Calculated properties

| formula | symmetry | case | method | remark | effective mass of electrons [m0] |
|---|---|---|---|---|---|
| ScLa3O6 | #156 | lattice parameters set to La3YO6 values | PBE | - | 1.53 |
| Ga5InN6 | #8 | - | revPBE | - | 0.15 |
| SnPbO2 | - | sheet, under an in-plane biaxial strain of +3.2% | LDA | - | 0.50 |
| HfSi3C4 | #156 | - | GFN1-xTB (tight binding) | doubtful | 2.81 |
| ordered Ba0.5Sr0.5TiO3 | #107 | -2% axial strain in the [100] direction | PBE | - | 0.58 |
| ordered Sc0.5Al0.5N | #12 | under biaxial strain of +0.8% in the (010) plane | PBE | - | 0.36 |
| MoSSe | P-6m2 | -1.5% uniaxial strain along [11-20] | r²SCAN+rVV10 | doubtful | 0.53 |
| Na3B2Ta2NbO12 | #38 | - | PBEsol | - | 0.64 |